Calculated properties

r2SCAN gives Ga₅IrZr (P4/mmm, tetragonal) a ΔH_f of -0.52 eV atom⁻¹.

r2SCAN+rVV10 gives NaN₃H₈ (C222₁, orthorhombic) a ΔH_f of -0.39 eV atom⁻¹.

r2SCAN gives Sn₇Rh₂La₃ (Cmmm, orthorhombic) a ΔH_f of -0.77 eV atom⁻¹.

r2SCAN+U+rVV10 gives TiNa₂CsBr₆ (P1, triclinic) a ΔH_f of -1.66 eV atom⁻¹.